Calculated properties

| Formula | System | Theory | Remark | Relative enthalpy at 298 K (vs. separated reactants) [kJ mol⁻¹] |
|---|---|---|---|---|
| pre-abstraction complex for WCl$_5$ + GeH$_3$ → WCl$_4$ + GeH$_3$Cl (gas phase) | spin triplet | ωB97M-V//ωB97X-D3(BJ) | not checked against measurements; strong spin-orbit coupling is left out | -17.4 |
| product complex of the gas-phase ligand exchange Ti(CH3)2Cp2 + Zn(C2H5)2 → Ti(C2H5)(CH3)Cp2 + Zn(C2H5)(CH3) | total electron spin 0 | PBE0-D3(BJ)//ωB97X-D3(BJ) | not checked against measurements | -31.0 |
| prereaction complex for the ligand exchange WHF$_5$(g) + AlH$_3$(g) → WH$_2$F$_4$(g) + AlH$_2$F(g) | total electron spin 0 | ωB97M-V//ωB97X-D3(BJ) | not checked against measurements | -92.4 |
| pre-reaction complex of the gas-phase protolysis HfF$_4$ + (CH$_3$)$_3$CNH$_2$ → Hf((CH$_3$)$_3$CNH)F$_3$ + HF | total electron spin 0 | ωB97M-V//ωB97X-D3(BJ) | not checked against measurements | -113.1 |